Calculated properties

At the DFT (r2SCAN) level, Li7O2Cl3 (I4/mmm, tetragonal) (at 1.5 GPa) shows a volumetric change of -2.848 %.

At the DFT (r2SCAN) level, Ga7As4Sb3 (R3m, rhombohedral) (at 2 GPa) shows a volumetric change of -3.005 %.

According to DFT (r2SCAN), Pt2AuZn3 (P4/mmm, tetragonal) (at 3 GPa) has a volumetric change of -1.709 %.

According to DFT-PBEsol, FeMn4 (I4/m, tetragonal) (at 4 GPa) has a volumetric change of -1.818 %.